[HSE06 + spin-orbit coupling] Ge/GaAs0.875P0.125, pseudomorphic on GaAs(110): valence band step from GaAs0.875P0.125 to Ge = 0.618 eV, calculated bandgap of Ge = 0.711 eV, calculated bandgap of GaAs0.875P0.125 = 1.39 eV
[HSE06 + spin-orbit coupling] In0.25Al0.75N/Al0.25Ga0.75N, pseudomorphic on GaN(0001) (remark: this method failed a lab check: barrier for holes): valence band step from Al0.25Ga0.75N to In0.25Al0.75N = -0.0690 eV
[a dielectric-dependent hybrid + spin-orbit coupling] BaHf0.75Ti0.25O3/CaZrO3, pseudomorphic on PrScO3(001): valence band step from CaZrO3 to BaHf0.75Ti0.25O3 = 0.176 eV, calculated bandgap of BaHf0.75Ti0.25O3 = 4.53 eV, calculated bandgap of CaZrO3 = 6.12 eV
[a dielectric-dependent hybrid + spin-orbit coupling] β-Ga2O3/β-In0.25Ga1.75O3, pseudomorphic on β-Al0.5Ga1.5O3(010) (remark: this method failed a lab check: barrier for holes): valence band step from β-In0.25Ga1.75O3 to β-Ga2O3 = -0.00604 eV